amorphous As18Se63Te19 by r²SCAN+rVV10 → formation energy 0.035 eV atom⁻¹
a-Sb0.17Se0.83 by r²SCAN+D3 (remark: a learned potential made the glass; the network and its density may be an artifact of the potential) → formation energy -0.018 eV atom⁻¹
a-Sb0.24S0.76 by r²SCAN+D3 (remark: a learned potential made the glass; the network and its density may be an artifact of the potential) → formation energy -0.081 eV atom⁻¹
a-Ge0.07Te0.2Se0.73 by r²SCAN+rVV10 → formation energy 0.022 eV atom⁻¹